{"formula": "ordered Sc₀.₆In₀.₄N", "sg": "No. 139", "case": "uniaxially strained by +1.5% along [001]", "xc": "DFT-PBE", "average lateral strain [%]": -0.389}
{"formula": "trilithium bismuthide", "sg": "No. 194", "case": "uniaxially strained by -0.8% along [0001]", "xc": "DFT-PBE", "average lateral strain [%]": 0.018}
{"formula": "YSc₂In₂N₅", "sg": "No. 166", "case": "uniaxially strained by +1% along [11̄00]", "xc": "DFT-PBEsol", "average lateral strain [%]": -0.236}
{"formula": "B8 baria", "case": "uniaxially strained by -2.4% along [11̄00]", "xc": "DFT-PBEsol", "average lateral strain [%]": 0.810}
{"formula": "Zr₆CN₃", "sg": "No. 146", "case": "uniaxially strained by +0.75% along [0001]", "xc": "DFT-PBE", "average lateral strain [%]": -0.186}
{"formula": "rhombohedral Sb", "sg": "R-3m", "case": "-2% uniaxial strain along [11-20]", "xc": "DFT-PBEsol", "average lateral strain [%]": 0.721}
{"formula": "TaMo₂C₃", "sg": "No. 187", "case": "uniaxially strained by +0.8% along [0001]", "xc": "DFT-PBE", "average lateral strain [%]": -0.157}
{"formula": "ordered In₀.₂₅Ga₀.₇₅S", "sg": "No. 156", "case": "uniaxially strained by +3% along [11̄00]", "xc": "PBE+D3(BJ)", "average lateral strain [%]": -0.751}
{"formula": "Zr6FeTe2", "sg": "P-62m", "case": "+3% uniaxial strain along [1-100]", "xc": "DFT-PBEsol", "remark": "doubtful", "average lateral strain [%]": -0.865}
{"formula": "Mg2Zn3O5", "sg": "I-4m2", "case": "+1.5% uniaxial strain along [001]", "xc": "DFT-PBEsol", "average lateral strain [%]": -0.635}
{"formula": "CdCuO₂", "sg": "No. 156", "case": "uniaxially strained by +0.8% along [0001]", "xc": "DFT-PBEsol", "average lateral strain [%]": -0.355}
{"formula": "TmVO4", "sg": "I41/amd", "case": "+2% uniaxial strain along [110]", "xc": "DFT-PBE", "average lateral strain [%]": -0.778}